DFT results

Crystal, System, Method, Remark, Arrhenius activation energy of molecular desorption (250 °C) [eV], Log10 of the rate constant of molecular desorption in s⁻¹ (150 °C), Log10 of the rate constant of molecular desorption in s⁻¹ (250 °C), Log10 of the rate constant of molecular desorption in s⁻¹ (350 °C), Log10 of the rate constant of molecular desorption in s⁻¹ (450 °C)
"methylated amorphous SiO2 (a model of SiOCH), with 2.8 Si-CH3 and 1.4 OH per nm²", "butylsilane adsorbed, 1.45 nm² cell", transition-state theory on optB88-vdW//r2SCAN+rVV10, not checked against measurements; one patch of a glass that a learned potential made; the slab may have a lower form, 0.72, 8.8, 10.4, 11.5, 12.3